At the DFT-r2SCAN level, Mn$_2$Ba$_2$OSe$_2$F$_2$ (I4/mmm) shows a theoretical density of 5.54 g cm⁻³, an E$_{hull}$ (compound itself excluded from the hull) of -12 meV/atom and a cohesion energy of 4.82 eV per atom.
According to r²SCAN+U, PdCu$_3$O$_4$ (Fmmm) has a theoretical density of 6.67 g cm⁻³.
According to DFT-r2SCAN, Cu$_2$WV (I4/mmm) has a theoretical density of 11.57 g cm⁻³, an E$_{hull}$ (compound itself excluded from the hull) of 199 meV/atom, a cohesion energy of 4.95 eV per atom and a density of states at the Fermi level of 0.71 per eV per atom.
At the DFT-r2SCAN level, WInN$_3$ (Pnma) shows a theoretical density of 8.40 g cm⁻³, an E$_{hull}$ (compound itself excluded from the hull) of 72 meV/atom and a cohesion energy of 5.20 eV per atom.
At the r²SCAN+rVV10 level, PdTaY$_2$S$_6$ (P2$_1$/c) shows a theoretical density of 5.57 g cm⁻³, an E$_{hull}$ (compound itself excluded from the hull) of 101 meV/atom, a cohesion energy of 5.57 eV per atom and a density of states at the Fermi level of 0.38 per eV per atom.
At the DFT-PBEsol level, Ga$_2$Co$_3$ (R-3m) shows a theoretical density of 9.12 g cm⁻³, an E$_{hull}$ (compound itself excluded from the hull) of 124 meV/atom and a density of states at the Fermi level of 0.84 per eV per atom.
At the r²SCAN+rVV10 level, Bi$_6$MnMg$_{10}$Te$_2$ (Pm) shows a theoretical density of 5.55 g cm⁻³, an E$_{hull}$ (compound itself excluded from the hull) of 33 meV/atom and a cohesion energy of 2.61 eV per atom.
According to DFT-r2SCAN, MgSnAs$_2$O$_8$ (C2/m) has a theoretical density of 4.75 g cm⁻³, an E$_{hull}$ (compound itself excluded from the hull) of 31 meV/atom and a cohesion energy of 4.55 eV per atom.
According to DFT-r2SCAN, Pt$_3$Sb (I4/mmm) has a theoretical density of 17.46 g cm⁻³, an E$_{hull}$ (compound itself excluded from the hull) of 78 meV/atom, a cohesion energy of 5.06 eV per atom and a density of states at the Fermi level of 0.14 per eV per atom.
According to DFT-r2SCAN, Be$_2$Mo$_2$TiC$_4$ (R-3m) has a theoretical density of 6.29 g cm⁻³, a cohesion energy of 6.42 eV per atom and a density of states at the Fermi level of 0.065 per eV per atom.
According to DFT-r2SCAN, ZnBaSbTe$_4$ (P2$_1$/c) has a theoretical density of 5.56 g cm⁻³, an E$_{hull}$ (compound itself excluded from the hull) of 36 meV/atom and a cohesion energy of 2.95 eV per atom.
At the r²SCAN+rVV10 level, orthorhombic ZnSnN2 (Pna21) shows a theoretical density of 6.59 g cm⁻³, an E$_{hull}$ (compound itself excluded from the hull) of -107 meV/atom and a cohesion energy of 3.84 eV per atom.